Simulation summary

crystal  system  method  remark  result
initially bare monoclinic ZrO2(-111), after replacing 6.8 O per nm² by 2 Br each  reaction O(surface) + Br2(g) → 2 Br(surface) + 1/2 O2(g), 1.33 nm² cell  HSE06//r²SCAN+rVV10  not checked against measurements; a rebuilt layer, which a real surface needn't reach  mean ΔE_rxn from zero up to this coverage 1.05 eV
surface reaction N(CH3)2(ads) + O(ads) → CH3NCH2(ads) + OH(ads) on Cu(111)  -  rev-vdW-DF2  -  carbon-hydrogen distance in the activated complex (bond being broken) 1.27 Å; H–O distance in the transition state, forming bond 1.36 Å; TS imaginary mode frequency with a frozen slab (absolute value) 1134 cm⁻¹; net Bader charge of the adsorbate at the transition state -0.95 e; change in forward activation energy on including zero-point energy -0.14 eV